DFT results

| Crystal | Symmetry | Method | Absorption cross section per unit volume of a small sphere in water from 400 to 700 nm [μm²/μm³] | Absorption cross section per unit volume of a small sphere in water from 700 to 1350 nm [μm²/μm³] |
|---|---|---|---|---|
| monoclinic Nb5S2 | No. 15 | r2SCAN meta-GGA | 11 | 3.9 |
| K3CeSn2Se6 | C2/m | r2SCAN+rVV10 | 6.1 | 6.5 |
| orthorhombic SnAuNi2 | No. 59 | r2SCAN meta-GGA | 18 | 8.5 |
| orthorhombic PtRhCa | No. 74 | r2SCAN meta-GGA | 18 | 3.4 |
| tetragonal Mg5LaCa2 | No. 139 | r2SCAN meta-GGA | 25 | 5.7 |
| triclinic SnGa2In5 | No. 2 | r2SCAN meta-GGA | 4.7 | 1.5 |
| orthorhombic Au2Sc3Y | No. 26 | r2SCAN meta-GGA | 19 | 5.5 |
| Sc4Au3Ga | R-3m | r2SCAN meta-GGA | 19 | 10 |
| hexagonal MoVSi | No. 189 | r2SCAN meta-GGA | 11 | 3.1 |
| tetragonal ZnCo2Nb | No. 123 | r2SCAN meta-GGA | 11 | 4.4 |
| rhombohedral CuRhSrBa | No. 160 | r2SCAN+rVV10 | 23 | 9.8 |
| tetragonal CuPdTi2 | No. 123 | r2SCAN meta-GGA | 19 | 5.6 |
| TiPdZnIn | F-43m | r2SCAN meta-GGA | 11 | 5.8 |
| orthorhombic In5Pd2La | No. 71 | r2SCAN meta-GGA | 15 | 4.2 |
| 1T-silicon ditelluride | - | r2SCAN+rVV10 | 7.6 | 7.1 |
| YScTeSe | R3m | r2SCAN meta-GGA | 23 | 7.6 |